Calculated properties

crystal & case & functional & remark & H-H distance in the transition state (breaking bond) [Å] & H-F distance in the transition state (forming bond) [Å] & magnitude of the transition state's imaginary frequency (rigid slab) [cm-1] & net Bader charge on the adsorbate in the transition state [e] & zero-point correction to the forward barrier [eV] \\
\hline
reaction H2* + F* → HF* + H* on Ru/Si-terminated CsCl-type RuSi(110) precovered with 15.4 F per nm² & 0.97 nm² cell & rev-vdW-DF2 & the layer has a lower arrangement that the search missed; the surface itself rearranges; the layer rearranges into a lower form than its reference; the search may have missed a lower arrangement of the layer; may include a further rebuilding of the surface; the layer is metastable & 0.94 & 1.37 & 615 & -0.39 & -0.05 \\